Computed values

TeS2 (C2) by AFQMC → cohesive energy 2.745 eV per atom
Ga₂BN₂P (Imm2, #44) by AFQMC → cohesive energy 4.698 eV per atom
AuBa₂As (Fm3̄m, #225) by AFQMC → cohesive energy 3.617 eV per atom
CaF2 (P42/mnm) by AFQMC → cohesive energy 5.334 eV per atom; vs measured: CaF2 (Fm-3m): cohesive energy 5.36 eV per atom (heats of formation)
KCsPH (P3m1, #156) by AFQMC → cohesive energy 2.233 eV per atom
BTeS (P1̄, #2) by AFQMC → cohesive energy 3.912 eV per atom
LiKSeO₄ (Imm2, #44) by AFQMC → cohesive energy 3.848 eV per atom
kesterite ZnCu₂SiS₄ (I4̄, #82) by AFQMC → cohesive energy 3.915 eV per atom
Sr₂NH (P3̄m1, #164) by AFQMC → cohesive energy 3.272 eV per atom
ordered Si₀.₅Ge₀.₅C (P4̄m2, #115) by AFQMC → cohesive energy 5.958 eV per atom
rock salt SrO (Fm3̄m, #225) by AFQMC → cohesive energy 5.220 eV per atom; vs measured: cohesive energy 5.2008 eV per atom (cubic, 0 K)
tetragonal BaO2 (I4/mmm) by AFQMC → cohesive energy 4.564 eV per atom